Computed values

Cd7MgSe3Te5 (Cm, #8), arsenic substitutional on selenium (site 1 of 2), 1 in 6 by PET-OMat-S (machine-learned potential) -> substitution energy E_sub 1.53 eV
O7Sn2Zn3 (Cmc21, #36), magnesium substitutional on zinc (site 2 of 2), 1 in 12 by r2SCAN+rVV10+SOC (remark: doubtful: it includes the strain energy of another functional's geometry) -> substitution energy E_sub -2.74 eV
As3CsRb (Fmmm, #69), potassium substitutional on cesium, 1 in 6 by DFT (PBEsol) -> substitution energy E_sub 0.23 eV
A15 Cr3Si, tin substitutional on silicon, 1 in 8 by SCAN (remark: doubtful: it includes the strain energy of another functional's geometry) -> substitution energy E_sub 2.70 eV
Ga4P3Sb (Amm2), Te substituting for Sb, 1 in 4 by DFT (PBEsol) -> substitution energy E_sub 0.17 eV
Y2O2BrI (P4mm), Te substituting for Br, 1 in 4 by r2SCAN+rVV10 -> substitution energy E_sub 3.00 eV
MgSn9Y2 (P4/mmm, #123), hafnium substitutional on yttrium, 1 in 4 by HSE06 hybrid DFT -> substitution energy E_sub 1.95 eV
CoGeTa (F-43m, #216), ruthenium substitutional on cobalt, 1 in 8 by DFT-LDA (remark: doubtful: it includes the strain energy of another functional's geometry) -> substitution energy E_sub 1.71 eV
wolframite-type ScTaO4 (P2/c), Lu substituting for Sc, 1 in 4 by DFT (PBEsol) -> substitution energy E_sub -0.02 eV
CdS4Te2Zn5 (P3m1, #156), phosphorus substitutional on sulfur (site 4 of 4), 1 in 16 by r2SCAN meta-GGA -> substitution energy E_sub 2.19 eV
NiRhTaZn (I-4m2, #119), niobium substitutional on tantalum, 1 in 8 by DFT (PBEsol) -> substitution energy E_sub 0.13 eV
PScZr2 (Cmcm, #63), boron substitutional on phosphorus, 1 in 6 by HSE06 hybrid DFT -> substitution energy E_sub 2.72 eV